Calculated properties

surface reaction AlH(hfac)(ads) → AlH(ads) + hfac(ads) on Ir(111), hfac: hexafluoroacetylacetonate | r2SCAN+rVV10//rev-vdW-DF2 (remark: this method puts whole depositions too far uphill; a bond is so stretched that an adsorbate may be little more than its pieces) | ΔE of reaction with adsorbates at infinite separation 1.46 eV
P21/c Hf0.5Zr0.5O2 with 6.25% of the cations replaced by Y, charge-balanced by O vacancies at 1.56% site concentration, lattice-matched to the polar phase's (001) plane under -1% biaxial strain, own minimum-energy orientation, cation disorder from a single Hf15Zr15Y2O63 SQS | HSE06 on r2SCAN+rVV10 geometries (remark: not checked against measurements) | top of the occupied states relative to that of the polar orthorhombic Pca2_1 film, anion-aligned -0.08 eV | conduction-band-minimum shift from the polar Pca21 film's value, anion-aligned 0.30 eV
interstitial hydrogen near the interface between Si3N4 and Si(001), 1.6 Å into the Si from interface 2, bonded to 2 Si at charge +1, bonded to 1 Si at charge -1 | HISS (remark: one site in one model; one charge is only metastable; the same calculation in HSE06 missed its lab check) | defect level (+1/0) above EV of silicon 1.50 eV | defect level (+1/-1) above EV of silicon 1.44 eV
gaseous Ni(tfac)2, tfac: trifluoroacetylacetonato | PBE0-D3(BJ) (remark: a ground state's spin is unsure) | singlet–triplet gap, E(triplet) − E(singlet) -0.9 kJ mol⁻¹
polar o-Hf0.5Zr0.5O2 with 6.25% of the cations replaced by Ce, film orientation (111), biaxial strain -2%, alloy model: one Hf15Zr15Ce2O64 SQS, domain state: single, tensor axes: 1 = long axis, 3 = P direction from the fluorite reference | r2SCAN+rVV10 (remark: not checked against measurements) | piezoelectric coefficient e33 -1.99 C/m² | piezoelectric coefficient e31 -1.22 C/m² | piezoelectric coefficient e32 -1.74 C/m² | piezoelectric coefficient e15 -0.11 C/m² | piezoelectric coefficient e24 0.74 C/m²
MnO(100) at zero adsorbate coverage, reaction Mn* + Hacac(g) → Mn(acac)* + H* (on O) at a top Mn atom (originally bonded to 5 O), surface unit cell of 1.35 nm² | rev-vdW-DF2//r2SCAN+rVV10 (remark: not checked against measurements) | reaction energy of the ligand's uptake -1.25 eV
P at the Rh(111)/TaN(0001) coincidence interface with N-terminated WC-type TaN, Γ = 1/1.00 atoms/nm², 16:13 interface supercell, twisted by 13.9°, TaN lattice strained 1.5% and 1.5% | r2SCAN meta-GGA (remark: not checked against measurements; an idealized interface, with no sites tried inside the TaN) | impurity segregation energy from substitutional solution in bulk rhodium, energetically most favourable site (negative if bound) -0.93 eV
amorphous In-Ga-Zn oxide (In:Ga:Zn = 5:1:3), O atom (bonded to 2 In, 1 Ga and 1 Zn at 1.87 to 2.51 Å), defect-free, quenched sample 3 | HSE06 on r2SCAN geometries (remark: such values missed their lab check; a learned potential made the glass) | C_Q (e²qQ/h) of ¹⁷O -2.93 MHz
intermediate of the gas-phase oxidative addition Ru(dmbd)(CO)2 + HCl → RuH(dmbd)Cl(CO)2, singlet, with both the old and the new bonds; dmbd: 2,3-dimethylbutadiene | ωB97X-D3(BJ) | entropy change from the isolated reactants at 298 K and 1 bar -140.7 J/(mol K) | total Hirshfeld charge of the reactant 1 fragment -0.02 e
an O vacancy in amorphous InGaZnO4, 168-atom sample no. 2, Fermi level at the conduction band minimum, against ½O2 | r2SCAN meta-GGA (remark: a learned potential made the glass; not checked against measurements) | combined formation (lowest) and long-range migration energy, E_f + Eb, in the +2 charge state 3.07 eV
the gas-phase dissociation SeOF4⁺ → SeF4 + O⁺ | ωB97M-V//ωB97X-D3(BJ) (remark: not checked against measurements) | 0 K dissociation energy 3.36 eV
reaction Ti(N(CH3)2)3Cp(g) + 2 SiH3CH3(g) → TiSi2(s) + 7/5 CpH(g) + 3 CH3NCH2(g) + 29/5 H2(g) | ωB97M(2) with measured sublimation enthalpies and rev-vdW-DF2's formation energy of the solid (remark: the same calculation in ωB97M-V missed its lab check) | ΔH_rxn(298 K) 5.18 eV
short-circuited Mo(110)/Hf0.5Zr0.5O2(001)/Mo(110) capacitor with a polar Pca2_1 film, 8-cation-layer monodomain film, cation-ordered, sharp interfaces, bcc Mo electrodes strained to the film lattice, 1/2 excess N per terminal cation at the top interface, P referenced to cubic fluorite and directed away from the top electrode | TASK on r2SCAN+rVV10 geometries (remark: not checked against measurements) | normal component of the electric field within the film (negative if directed against the polarisation) 0.0 MV/cm
solid Zr(C17H33N2Si2)(Me) (C17H33N2Si2 has SMILES CC(C)(C)[N-][Si](C)(C)c1cc[c-]([Si](C)(C)[N-]C(C)(C)C)c1), molecular solid, space group: P21/c, formula units per primitive cell: 4 | rev-vdW-DF2 | average Zr–N bond length 2.128 Å | average Zr–C bond length 2.441 Å | shortest intermolecular carbon–carbon contact distance 3.09 Å | closest approach of carbon and hydrogen atoms in different molecules 2.72 Å | shortest intermolecular hydrogen–hydrogen contact distance 2.23 Å
transition state of the gas-phase ligand metathesis of RhF6 with Al(CH3)3 yielding Rh(CH3)F5 and Al(CH3)2F, quartet path, step 2 of 2 | ωB97X-D3(BJ) | d(Al–F) for the bond formed by the reaction 1.78 Å | Mayer bond order (MBO) of the Al–F bond created during the reaction 0.61
bare (100)-oriented TiN surface, ordered monolayer of the thiol C18H38S (R-SH → RS* + ½ H2, R = octadecyl), 2-molecule cell, 3.2 molecules/nm² | BEEF-vdW on rev-vdW-DF2 geometries (remark: not checked against measurements) | ΔE_rxn per molecule (vs uncoated surface + gas, negative if favourable) -2.02 eV | substrate work function before coating 3.14 eV
4H-SiC (P63mc) with a substitutional Ge concentration of 1.3×10²¹/cm³ (2.78% of C lattice sites), ordered neutral k-site dopants, 4 Si neighbors, undoped-host lattice (r2SCAN), site sym. 3m, w/o SOC | TASK on r2SCAN geometries (remark: not checked against measurements; another form is close in energy, and other methods may prefer it; the valence band edge is ill-defined) | computed mean energy of the Ge p level in the gap (above the valence band edge) 0.22 eV | computed bottom of the Ge p level in the gap (above the valence band edge) -0.45 eV | computed top of the Ge p level in the gap (above the valence band edge) 0.73 eV | fractional occupation of the Ge p impurity level within the gap 100 % | share on Ge of the Ge p level in the gap 27 %
InGaZnO4 (space group R3m) doped with 3.1×10²¹ cm⁻³ Ta on 25% of the Ga sites, crystalline, Ga and Zn in distinct layers, ordered neutral dopants, lattice constants fixed at pristine r2SCAN values, SOC neglected | TASK on r2SCAN geometries (remark: the same calculation in HSE06 missed its lab check) | computed energy gap change due to doping, between the band edges of host character 0.102 eV
monoclinic YAl3N4 in Cm, point defect Fe_Y, ordered alloy, elemental reference states for all atomic chemical potentials | HSE06 hybrid DFT (remark: a hybrid suits this metal reservoir poorly; not checked against measurements) | defect formation energy E^f for a mid-gap Fermi level 1.44 eV | q minimizing the formation energy E_f(q) at EF = Eg/2 above the VBM 0.00 e | defect formation energy ΔHD,q (q = +1, EF = EV) 0.77 eV | defect formation energy ΔHD,q (q = 0, EF = EV) 1.44 eV | defect formation energy ΔHD,q (q = -1, EF = EV) 4.35 eV
SiC in P63mc, slip by [0001] on (10-10), between atomic planes 1.78 Å apart | LDA on r2SCAN geometries (remark: not checked against measurements) | γ_usf with in-plane atomic positions held fixed and relaxation along the plane normal 4492 mJ/m²
gas-phase reaction GaH2Cl → GaHCl + H | ωB97M(2)//PBE0-D3(BJ) (remark: not checked against measurements) | bond dissociation enthalpy, ΔH_298 330.1 kJ mol⁻¹
the gas-phase dissociative ionization e⁻ + BBr2 → BBr + Br⁺ + 2 e⁻ | CCSD(T)//ωB97X-D3(BJ) (remark: not checked against measurements) | thermochemical onset at 0 K 14.30 eV
single gas-phase pair of neutral Ag and Ta atoms, unrestricted formalism, lowest electronic state obtained | scalar-relativistic Hartree-Fock (remark: unlike r2SCAN's) | Nα − Nβ at R = 1.2 Å 6 | Nα − Nβ at R = 1.3 Å 6
fluorinated (0001)-oriented α-phase Al2O3 with 15.3 bridging F nm⁻², loaded with 5.8 HF nm⁻², surface unit cell of 1.37 nm² | r2SCAN+rVV10 (remark: a rebuilt layer, which a real surface needn't reach) | number of broken back bonds per cell 8
gas-phase oxidative addition of N2H4 to RhCl(CO) to form Rh(NH2)2Cl(CO) | r2SCAN-D4//ωB97X-D3(BJ) (remark: the same calculation in ωB97M-V missed its lab check on activation energies; part of the path wasn't followed, so the barrier may be higher; a far lower saddle may exist) | transition-state enthalpy at 298 K (relative to the separated reactants, triplet path) 1.1 kJ/mol
an isolated pair of neutral Mo and I atoms, lowest electronic state found | scalar-relativistic r2SCAN | HOMO level at 2.4 Å separation -4.92 eV
hexagonal Ru (ruthenium) in P63/mmc, point defect Mg_Ru | RPBE + defect scattering theory | isotropic average of the dilute-limit defect resistivity per at.% 6.75 μΩ cm per at.%
gas-phase reaction MoOCl4 + SiH(OSiH3)3 → MoH(O)Cl3 + SiCl(OSiH3)3, second reactant: a molecular model of a hydride; surface modeled: silica | ωB97X-D3(BJ) | Δ‡S at 298 K and 1 bar (singlet PES, referenced to separated reactants) -202.8 J/(mol K) | ΔE_ZPE (singlet TS minus separated reactants) 4.2 kJ mol⁻¹
NiAl(110) (clean surface), C atom (bonded to O and Co; one of 2 alike) of intact adsorbed Co(CO)3(NO), adsorbed at an areal density of 1.08/nm² | r2SCAN ΔSCF on r2SCAN+rVV10 geometries (remark: not checked against measurements) | carbon 1s binding energy plus the work function of the adsorbate-free surface, relative to the 1s binding energy of carbon bonded to oxygen and cobalt in Co(CO)3(NO) vapor -2.67 eV | initial-state part of the C 1s shift (relative to C bonded to O and Co in gaseous Co(CO)3(NO), after adding the adsorbate-free surface's work function) -0.01 eV | final-state (screening) part of the C 1s shift (relative to C bonded to O and Co in gaseous Co(CO)3(NO), after adding the adsorbate-free surface's work function) -2.66 eV
P21/c ZrO2 with 6.25% of the cations replaced by La, charge-balanced by O vacancies at 1.56% site concentration, zero pressure, one Zr30La2O63 SQS | r2SCAN meta-GGA (remark: not checked against measurements) | ΔE relative to the polar Pca2_1 phase -23.6 meV per formula unit
amorphous HfO2 with 6.7 OH/nm², reaction O-H* + HfCp(NMe2)3 → O-Hf(C5H5)(NMe2)2* + HNMe2 (HfCp(NMe2)3 = (cyclopentadienyl)tris(dimethylamido)hafnium) at a full inhibitor layer of butylphosphonic acid (bound by BuPO3H2 + OH* → PC4H10O3* + H2O; 3.3 per nm²), less one molecule per cell,, lateral cell area 1.19 nm², under 10 Pa of gas | transition-state theory on optB88-vdW//r2SCAN+rVV10 (remark: not checked against measurements; from a constrained structure, not a true saddle; one patch of a glass that a learned potential made; with estimated vibrations) | log10(r_net / s⁻¹) per site at 150 °C, competing reactions neglected 4.1 | log10(r_net / s⁻¹) per site at 250 °C, competing reactions neglected 3.9 | log10(r_net / s⁻¹) per site at 350 °C, competing reactions neglected 2.6
PdCd in P4/mmm, (100) top surface, current along [010], single crystal with fully diffuse surfaces | r2SCAN + a Boltzmann size-effect model (remark: not checked against measurements; its bulk resistivity comes from a calculation that missed its lab check) | 295 K resistivity of a square nanowire, 5 nm × 5 nm cross-section 45.9 μΩ cm | 295 K resistivity of a square nanowire, 10 nm × 10 nm cross-section 25.4 μΩ cm | 295 K resistivity of a square nanowire, 20 nm × 20 nm cross-section 14.8 μΩ cm